Calculated properties

RbLaTl2I6 [R3], substitutional indium impurity at the thallium site (In_Tl) (site 1 of 2), 1 in 6 by DFT (PBEsol) -> substitution energy 0.39 eV
Zr4NiGa [I422], substitutional zinc impurity at the nickel site (Zn_Ni), 1 in 4 by MACE-MPA-0 (machine-learned potential) -> substitution energy 0.33 eV
PtPd6Ag [P4/mmm], substitutional copper impurity at the platinum site (Cu_Pt), 1 in 4 by DFT (PBEsol) -> substitution energy -0.22 eV
Zr4ZnN3 [P63/mmc], substitutional magnesium impurity at the zinc site (Mg_Zn), 1 in 6 by MACE-MPA-0 (machine-learned potential) -> substitution energy 0.73 eV
Pt2NiCuAl6 [P3m1], substitutional zinc impurity at the aluminum site (Zn_Al) (next to 3 Cu and 3 Pt), 1 in 24 by HSE06 hybrid DFT -> substitution energy 0.54 eV
Li2SrAg2P2 [R-3m], substitutional tin impurity at the phosphorus site (Sn_P), 1 in 8 by PET-MAD-S 1.6 (machine-learned potential) -> substitution energy 1.64 eV
BaRh4Si4 [I4/m], Ge substituting for Si, 1 in 12 by HSE06 hybrid DFT (remark: doubtful: it includes the strain energy of another functional's geometry) -> substitution energy 0.61 eV
CdZn5Se4Te2 [Cm], substitutional mercury impurity at the zinc site (Hg_Zn) (site 5 of 5), 1 in 15 by DFT-LDA (remark: doubtful: it includes the strain energy of another functional's geometry) -> substitution energy 0.90 eV
In5AlN3As3 [Cm], substitutional silicon impurity at the arsenic site (Si_As) (site 2 of 3), 1 in 9 by r2SCAN meta-GGA -> substitution energy 1.64 eV
In4N3P [Pm], S substituting for N (site 2 of 3), 1 in 12 by MACE-MPA-0+D3(BJ) (machine-learned potential) -> substitution energy -0.46 eV
Ga3Al4P4As3 [R3m], substitutional tellurium impurity at the phosphorus site (Te_P) (site 2 of 4), 1 in 12 by r2SCAN+rVV10 (remark: doubtful: it includes the strain energy of another functional's geometry) -> substitution energy 1.55 eV
VPt2Se4Te2 [C2/m], substitutional iodine impurity at the tellurium site (I_Te), 1 in 6 by HSE06+D3(BJ) (remark: doubtful: it includes the strain energy of another functional's geometry) -> substitution energy -0.07 eV
ZrSiO4 [I41/amd], substitutional carbon impurity at the oxygen site (C_O), 1 in 24 by TM (remark: doubtful: it includes the strain energy of another functional's geometry) -> substitution energy 8.51 eV
SrIn2O4 [Fd-3m], substitutional nitrogen impurity at the oxygen site (N_O), 1 in 16 by HSE06 hybrid DFT (remark: doubtful: it includes the strain energy of another functional's geometry) -> substitution energy 5.10 eV
Cu2InAlS2Se2 [P1], substitutional titanium impurity at the indium site (Ti_In), 1 in 4 by PET-OMat-S+D3(BJ) (machine-learned potential) -> substitution energy -0.73 eV
chalcopyrite CuInTe2, substitutional lead impurity at the indium site (Pb_In), 1 in 8 by optB86b-vdW (remark: doubtful: it includes the strain energy of another functional's geometry) -> substitution energy 0.70 eV
In4S3Se3 [C2], substitutional phosphorus impurity at the selenium site (P_Se) (site 2 of 2), 1 in 9 by vdW-DF-cx (remark: doubtful: it includes the strain energy of another functional's geometry) -> substitution energy 1.92 eV
LaLuO3 [Pnma], Ba substituting for La, 1 in 8 by r2SCAN meta-GGA -> substitution energy 3.94 eV
WMn2 [Fd-3m], substitutional titanium impurity at the manganese site (Ti_Mn), 1 in 16 by optB86b-vdW (remark: doubtful: it includes the strain energy of another functional's geometry) -> substitution energy 0.54 eV
Ru4Cu3O12 [Im-3], S substituting for O, 1 in 24 by r2SCAN meta-GGA -> substitution energy 2.60 eV
GaAl4AsSb4 [R3m], substitutional silicon impurity at the antimony site (Si_Sb) (site 3 of 4), 1 in 28 by r2SCAN+SOC (remark: doubtful: it includes the strain energy of another functional's geometry) -> substitution energy 1.18 eV
Y2Au3Ga4Al [C222], substitutional zirconium impurity at the yttrium site (Zr_Y), 1 in 6 by MS1 (remark: doubtful: it includes the strain energy of another functional's geometry) -> substitution energy 1.32 eV
TiNb2Sn [P42/mmc], substitutional tantalum impurity at the niobium site (Ta_Nb), 1 in 16 by PET-OMAD-S (machine-learned potential) -> substitution energy 0.19 eV
SrAuAs [P63/mmc], substitutional germanium impurity at the arsenic site (Ge_As), 1 in 8 by DFT (PBEsol) (remark: doubtful) -> substitution energy 0.72 eV
Ir2Ga [P2/m], substitutional palladium impurity at the iridium site (Pd_Ir) (next to 6 Ga and 7 Ir), 1 in 16 by DFT (PBEsol) -> substitution energy -0.48 eV
wolframite-type MgWO4, substitutional titanium impurity at the tungsten site (Ti_W), 1 in 8 by DFT (PBEsol) (remark: doubtful: two programs disagree under PBEsol) -> substitution energy 2.48 eV
CuMn2Sn2 [P2/c], substitutional antimony impurity at the tin site (Sb_Sn) (6-fold site), 1 in 12 by PET-OMat-S (machine-learned potential) -> substitution energy -0.03 eV
SiN2 [Pa-3], Au substituting for Si, 1 in 8 by LAK (remark: doubtful: it includes the strain energy of another functional's geometry) -> substitution energy 8.32 eV
Hf2CN [R3m], substitutional silicon impurity at the carbon site (Si_C), 1 in 7 by MACE-MPA-0 (machine-learned potential) -> substitution energy 1.96 eV
Mg2InBi [P4/mmm], Sb substituting for Bi, 1 in 8 by HSE06 hybrid DFT -> substitution energy -0.14 eV
wurtzite-stannite Cu2ZnGeS4, substitutional vanadium impurity at the zinc site, 1 in 4 by DFT (PBEsol) -> substitution energy 1.00 eV
InGa5Sb6 [P2], Ti substituting for Ga (site 2 of 3), 1 in 10 by HSE06 hybrid DFT (remark: doubtful: it includes the strain energy of another functional's geometry) -> substitution energy 0.72 eV